MeOH adsorbed on graphite(0001), coverage 0.77 per nm², intact | r2SCAN+rVV10 | smallest interatomic distance between non-bonded adsorbate H and surface C atoms: 2.58 Å | largest C-O bond length change, adsorbed minus free molecule: -0.002 Å | largest C-H bond length change, adsorbed minus free molecule: 0.002 Å | largest O-H bond length change, adsorbed minus free molecule: 0.001 Å